First-principles data

| crystal | symmetry | theory | remark | net magnetic moment [μB per atom] |
|---|---|---|---|---|
| Cu$_{3}$InO$_{3}$ | P-1 | r2SCAN meta-GGA | - | 0.00 |
| Ba$_{3}$V$_{2}$O$_{7}$ | I4/mmm | r2SCAN+U | - | 0.00 |
| AlSiNSeF$_{2}$ | C2 | r2SCAN+rVV10 | - | 0.00 |
| TiMnAuP | P4/nmm | r2SCAN+rVV10 | the magnetic order is undecided | 0.19 |